skutterudite FeSb$_{3}$, neutral Fe$_{\mathrm{Sb}}$, 32 atoms per supercell by DFT-PBE => maximum host-atom displacement 0.350 Å
alpha-quartz GeO2 (P3221), neutral O interstitial, 27-atom cell by DFT-PBEsol => maximum host-atom displacement 0.528 Å
RuO$_{2}$ (P4$_{2}$/mnm), neutral F$_{\mathrm{i}}$, 24 atoms per supercell by DFT-PBEsol => maximum host-atom displacement 0.654 Å
Co$_{2}$NiSi$_{6}$ (P$\bar{3}$m1), neutral V$_{\mathrm{Si}}$ (next to 4 Co), 36 atoms per supercell by DFT-PBEsol => maximum host-atom displacement 0.125 Å